First-principles data

Within PET-OMAD-S (machine-learned potential), the neutral Si_Ge defect (next to 2 Ge and 2 Si) in SnSiGe2 (Pmm2) (32-atom cell, from the pure elements) is found to have an E_form of 0.1 eV.

A neutral Si vacancy in NiSi2 (Fm-3m) (24-atom cell, Si-rich) was studied in DFT-PBEsol, where its E_form equals 1.0 eV.

The neutral Sr_Bi defect in Sr4Bi3 (I-43d) (28-atom cell, Bi-rich) was studied in DFT (LDA), where its E_form equals 3.0 eV.

Within DFT (r2SCAN), the neutral V_N defect (site 2 of 2) in boron nitride (P-6m2) (36-atom cell, B-rich) (remark: doubtful: it includes the strain energy of another functional's geometry) is found to have an E_form of 5.6 eV.

Within MACE-MPA-0+D3(BJ) (machine-learned potential), the neutral V_Ge defect in SiGeO4 (Cmmm) (24-atom cell, from the pure elements) is found to have an E_form of 10.6 eV.

Within SevenNet-l3i5+D3(BJ) (machine-learned potential), the neutral V_In defect (site 2 of 6) in In6Se5S (P1) (36-atom cell, from the pure elements) is found to have an E_form of 1.7 eV.

The neutral P_W defect in TaNbWP3 (P3m1) (24-atom cell, from the pure elements) was studied in PET-OMAD-S (machine-learned potential), where its E_form equals 2.8 eV.

The neutral In_Li defect (next to 4 Ir and 4 Li) in Li2IrIn (F-43m) (32-atom cell, from the pure elements) was studied in DFT-PBEsol, where its E_form equals -0.5 eV.

The neutral Mo_Ta defect in TaWMo (P3m1) (27-atom cell, from the pure elements) was studied in DFT-PBE (remark: doubtful), where its E_form equals 0.1 eV.

Within PET-MAD-S 1.6 (machine-learned potential), a neutral C vacancy (site 3 of 3) in Pb2Si3C5 (C2) (30-atom cell, from the pure elements) is found to have an E_form of 0.4 eV.

Within PET-OMAD-S (machine-learned potential), the neutral V_Pt defect (site 1 of 3) in TiPt3Si4 (Pm) (32-atom cell, from the pure elements) is found to have an E_form of 2.0 eV.

A neutral Al vacancy (site 2 of 2) in Al2BAs3 (P3m1) (24-atom cell, from the pure elements) was studied in DFT-PBEsol (remark: doubtful), where its E_form equals 2.7 eV.

Within DFT (r2SCAN), the neutral H_i defect in Sc2GaAlO6 (Cm) (30-atom cell, from the pure elements) is found to have an E_form of 1.8 eV.

A neutral O vacancy in Sc2O2S (P63/mmc) (30-atom cell, from the pure elements) was studied in DFT-PBEsol, where its E_form equals 5.9 eV.

Within PBEsol+D3, the neutral V_S defect in HP3-silicon disulfide (24-atom cell, Si-rich) (remark: doubtful: it includes the strain energy of another functional's geometry) is found to have an E_form of 1.4 eV.

Within MACE-MPA-0 (machine-learned potential), the neutral Sb_Ru defect in marcasite-type ruthenium diantimonide (Pnnm) (under -2.4% of biaxial strain in the (001) plane, 24-atom cell, Sb-rich) is found to have an E_form of 2.1 eV.

Within PET-MAD-S 1.6 (machine-learned potential), the neutral V_Si defect (site 3 of 3) in SnSi3Ge4 (P3m1) (32-atom cell, from the pure elements) is found to have an E_form of 3.0 eV.

A neutral Sn vacancy (next to 3 Si and 1 Sn) in Sn3Si5 (Amm2) (32-atom cell, Si-rich) was studied in DFT-PBE (remark: doubtful: it includes the strain energy of another functional's geometry), where its E_form equals 1.6 eV.

Within DFT-PBEsol, the neutral V_Sb defect in ScPdSb (Imm2) (under +0.75% of biaxial strain in the (110) plane (on the ordered crystal's own axes), 24-atom cell, from the pure elements) is found to have an E_form of 4.3 eV.

The neutral Mo_Ta defect (next to 2 Mo and 6 Ta) in TaMo (R-3m) (32-atom cell, Ta-rich) was studied in r²SCAN+rVV10 (remark: doubtful: it includes the strain energy of another functional's geometry), where its E_form equals -0.2 eV.

A neutral Mg vacancy (site 2 of 2) in MgZnO2 (R3m) (32-atom cell, from the pure elements) was studied in MACE-MPA-0 (machine-learned potential), where its E_form equals 6.9 eV.

Within PBE+D2, the neutral Zr_Ti defect (site 2 of 2) in ZrTi3O8 (Cmmm) (24-atom cell, from the pure elements) (remark: doubtful: it includes the strain energy of another functional's geometry) is found to have an E_form of -0.6 eV.

A neutral O vacancy (next to 2 Sn) in Ba2ZrSnO6 (P4/mmm) (30-atom cell, from the pure elements) was studied in LAK (remark: doubtful: it includes the strain energy of another functional's geometry), where its E_form equals 5.3 eV.

The neutral V_Zn defect in Cd3ZnS2Se2 (P1) (32-atom cell, from the pure elements) was studied in DFT (r2SCAN) (remark: doubtful: it includes the strain energy of another functional's geometry), where its E_form equals 4.1 eV.